DFT results

Li<sub>4</sub>GaCr<sub>3</sub>O<sub>8</sub> [P2/m] / r2SCAN+U / energy above the ground-state hull 12 meV per atom / ρ 4.52 g cm⁻³
TaCrB [Pnma] / DFT (r2SCAN) / average QTAIM atomic volume of Ta 12.9 Å^3 / average QTAIM atomic volume of Cr 10.3 Å^3 / average QTAIM atomic volume of B 10.8 Å^3
Ca<sub>3</sub>Pt<sub>2</sub>P<sub>4</sub> [C2/m] / DFT (r2SCAN) / Im ε<sub>inter</sub> at ħω = 0.5 eV 16 / Im ε<sub>inter</sub> at ħω = 0.75 eV 8.4 / Im ε<sub>inter</sub> at ħω = 1 eV 9.4 / Im ε<sub>inter</sub> at ħω = 1.25 eV 7.7 / Im ε<sub>inter</sub> at ħω = 1.5 eV 7.6 / Im ε<sub>inter</sub> at ħω = 2 eV 8.4
Ni<sub>5</sub>Ga<sub>2</sub>Sb [I4/mmm], 121Sb Mössbauer spectrum / DFT (r2SCAN) / Sb IS vs. InSb 2.91 mm/s / Sb quadrupole coupling constant -1.78 mm/s / V<sub>zz</sub>(Sb) 4.05 ×10²¹ V/m² / asymmetry parameter η of the Sb EFG tensor 0.00